DFT results

GeSn7 (space group P-43m), +1.6% uniaxial strain along [110] / r²SCAN / calculated band gap 0.0 eV
ScCrO₃ (scandium chromite) (space group P4mm), under 6 GPa pressure / PBEsol / net moment 0.6 μB per atom
Ba2HfPbO6 (space group P4/mmm) / LDA / bulk modulus 160 GPa
YAlO₃ (yttrium monoaluminate) (space group R-3c) / PBEsol / energy relative to the Pnma structure 29.00 meV/atom
NaPSeTe (space group P3m1) / LDA (remark: doubtful: the gap is so narrow that the bands may be crossed or inverted) / calculated band gap 0.1 eV
ordered AlP₀.₅As₀.₅ (space group R3m), under 4 GPa pressure / LDA / volume 20 Å³ per atom
ordered PbS₀.₂₅Se₀.₂₅Te₀.₅ (space group Pmm2), biaxially strained by -0.8% in the (001) plane / PBEsol (remark: doubtful: the gap is so narrow that the bands may be inverted) / mean electron mass 0.12 electron masses
TaNb2C3 (space group P-3m1) / SevenNet-0 (machine-learned potential) / bulk modulus 295 GPa